First-principles data

| Formula | Symmetry | Case | Functional | Remark | Result | observed |
|---|---|---|---|---|---|---|
| Sn₂PtSe₄S₂ | C2/m | - | rev-vdW-DF2 | - | mixing enthalpy with respect to C2/m Sn₂PtS₆ and C2/m Sn₂PtSe₆ 25.25 meV/atom | - |
| BaTiF₅ | C2/c | Hᵢ⁰ center, cell size N_atoms = 42 | r²SCAN | - | maximum host-atom displacement 1.128 angstrom | - |
| CaAu₂In₂ | I4/mmm | - | r2SCAN+D3(BJ)-ATM | - | ΔH_f -0.56 eV per atom | - |
| FeCo7Ni2 | P3m1 | Ru substituting for Co (site 2 of 7), 14.3% Ru | r²SCAN | - | electronic density of states near the Fermi level (within about 0.4 eV) 0.845 states/eV per atom; spin polarisation of the electronic states near the Fermi level -49.12 %; total spin magnetic moment of the cell 15.1 Bohr magnetons; largest local spin magnetic moment μ_spin 2.881 Bohr magnetons | - |
| V4GaS8 | F-43m | - | PBEsol | - | ΔH_f -1.01 eV per atom | - |
| TiTaIr2Co4 | Pmm2 | - | r2SCAN+rVV10 | - | electronic density of states near the Fermi level (within about 0.4 eV) 0.841 states/eV per atom | - |
| Sc₂NiAl₄Si₂ | I4/mmm | - | PBEsol | - | wavenumber of the lowest-lying optical phonon at the Brillouin zone centre (negative if imaginary) 113.1 1/cm | - |
| SnGe₅ | P2₁ | V(Ge)⁰ center (site 4 of 5), cell size N_atoms = 24 | r²SCAN | - | average nearest-neighbor outward relaxation at the defect site 0.241 angstrom; maximum host-atom displacement 0.994 angstrom | - |
| Sc₂S₃ | Fddd | Cd(Sc) center (site 1 of 2), on 1 of 16 sublattice sites | HSE06 | - | calculated maximum bandgap in the neighbourhood of the Fermi energy 2.020 eV; calculated gap between the highest occupied and lowest unoccupied levels 0.000 eV | undoped Sc2S3 (Fddd): band gap 2.8 eV |
| Au₃CuIn | Pmmn | (1 0 0) surface, d_slab = 8.3 Å | HSE06 | - | calculated band gap 0.00 eV | - |
| SrIn₂SnO₆ | R3̄ | - | HSE06 | - | ΔH_f -1.91 eV per atom | - |
| ordered PbS₀.₅Te₀.₅ | R3m | (112̄0) surface, d_slab = 10.6 Å | r²SCAN | - | surface energy 0.28 J/m^2 | - |
| TaMo₂CrN₂ | P4mm | W(Ta) center, on 1 of 4 sublattice sites | r²SCAN | doubtful: it includes the strain energy of another functional's geometry | substitutional energy 2.06 eV | - |
| In₂Al₅As₅Sb₂ | Cm | In(Al)⁰ center (site 2 of 5), 42 atoms per supercell, pure elements as reference | PBEsol | - | defect formation energy 0.44 eV | - |
| NbAuAl | I4mm | - | PBEsol | - | average volume per atom 16.3 A^3/atom | - |
| Cu₂FeSiSe₄ | Fmm2 | V(Se)⁰ center (site 1 of 2), cell size N_atoms = 32 | vdW-DF2 | - | calculated gap between the highest occupied and lowest unoccupied levels 0.079 eV | - |